DFT results

A neutral V(N) center in NbMoN2 in P-6m2 (36-site supercell) was studied in PBEsol, where its near-Fermi-level density of states (DOS, window half-width ≈ 0.4 eV) equals 0.374 states/eV per atom.

Within HSE06, a neutral As(P) center (site 2 of 2) in GaAl6P4As3 in Imm2 (28-site supercell) is found to have a computed largest energy gap near the Fermi level of 1.810 eV and a computed energy gap between occupied and unoccupied states of 1.810 eV.

PbSe2(110) surface in Pa-3 (thickness t = 10.1 Å) was studied in HSE12, where its E_vac − E_CBM equals 3.05 eV.

Within r2SCAN+rVV10, NaO2Cl(010) surface in C2/c (thickness t = 12.9 Å) is found to have an E_vac − E_CBM of 1.61 eV.

W2RuPt in I4/mmm was studied in r²SCAN, where its near-Fermi-level density of states (DOS, window half-width ≈ 0.2 eV) equals 0.421 states/eV per atom and its average v_F equals 7.186 10⁵ m/s.

A neutral Kr interstitial in Zr4GeSi in P4/mcc (24-atom cell) was studied in r²SCAN, where its displacement d_max of the most displaced host atom equals 0.515 Å.

Within BEEF-vdW, Hf2STe3 in C2/m is found to have a near-Fermi-level density of states (DOS, window half-width ≈ 0.4 eV) of 0.214 states/eV per atom.

SrNiH6 in R-3m was studied in r²SCAN, where its length of lattice vector a equals 4.694 Å and its c-axis length equals 11.78 Å.